Sc4IrCu3 [P4/mmm]
functional: DFT (PBEsol)
bulk modulus: 113 GPa